Simulation summary

Crystal & Symmetry & Functional & Formation energy per atom [eV per atom] \\
\hline
LaZrPd₂Ge₂ & P3̄m1 & DFT (PBEsol) & -0.93 \\
Ge₃SiC₆ & R3m & BEEF-vdW & 0.81 \\